DFT results

Calculations on the reaction GeH2(g) + H* → GeH3* (insertion in a surface bond) at a surface Si atom on hydrogen-terminated Si(001)-2×1 surface (2.36 nm² surface cell) with transition-state theory on ωB97M-V//r2SCAN+rVV10 with a CCSD(T) cluster correction (remark: not checked against measurements) yield a log10 of the rate constant of crossing the barrier in s⁻¹ (from the adsorbed state, 400 °C) of 11.1, a log10 of the rate constant of crossing the barrier in s⁻¹ (from the adsorbed state, 600 °C) of 11.7, a log10 of the rate constant of crossing the barrier in s⁻¹ (from the adsorbed state, 800 °C) of 12.1 and a log10 of the rate constant of crossing the barrier in s⁻¹ (from the adsorbed state, 1000 °C) of 12.3.

Calculations on the reaction O-HfCl3* + H2O + H2O → O-HfCl2(OH)* + HCl + H2O (co-reactant's ligand exchange; following O-H* + HfCl4 → O-HfCl3* + HCl; the grafted Hf is bonded to one O and one OH of the surface) on hydroxylated α-cristobalite SiO2(101) with 4.9 single silanols per nm² (1.63 nm² surface cell) with transition-state theory on ωB97M-V//r2SCAN+rVV10 (remark: r2SCAN+rVV10 missed its lab check on barriers; a lower path may exist; the products lie above the transition state; the saddle may be that of another motion) yield a log10 of the rate constant of crossing the barrier in s⁻¹ (from the adsorbed state, 100 °C) of -5.6, a log10 of the rate constant of crossing the barrier in s⁻¹ (from the adsorbed state, 200 °C) of -1.7, a log10 of the rate constant of crossing the barrier in s⁻¹ (from the adsorbed state, 300 °C) of 0.9 and a log10 of the rate constant of crossing the barrier in s⁻¹ (from the adsorbed state, 400 °C) of 2.7.

Calculations on the reaction Ge (second layer) + Si (top layer) → Ge (top layer) + Si (second layer) (direct exchange between the top two layers; the two bonded atoms swap places directly, with no adatom or vacancy to help) on clean Si(001)-2×1, strained by +1.5% in its plane (2.44 nm² cell) with transition-state theory on rev-vdW-DF2//r2SCAN+rVV10 (remark: not checked against measurements; a bare dimer is flat rather than buckled in some state; a higher saddle may lie on the way; its electronic state is in doubt; on this stretched face a flat dimer may be lower) yield a log10 of the rate constant of crossing the barrier in s⁻¹ (400 °C) of 1.7, a log10 of the rate constant of crossing the barrier in s⁻¹ (600 °C) of 4.4, a log10 of the rate constant of crossing the barrier in s⁻¹ (800 °C) of 6.1 and a log10 of the rate constant of crossing the barrier in s⁻¹ (1000 °C) of 7.3.